First-principles data

optB88-vdW//rev-vdW-DF2 predicts that the surface reaction cyclo[CCH₂CH₂CHCH(O)CH₂CH₂CH](ads) → cyclo[CCCH₂CH₂CH(O)CHCH₂CH₂](ads) + H(ads) on Ir(211) (remark: the same calculation in rev-vdW-DF2 missed its lab check) has a transition-state energy relative to the adsorbed reactant of 0.38 eV.

ωB97M-V//ωB97X-D3(BJ) gives the reaction NHBr₂(g) + e⁻ → NBr₂(g) + H⁻(g) (remark: not checked against measurements) a thermochemical threshold at 0 K of 2.77 eV.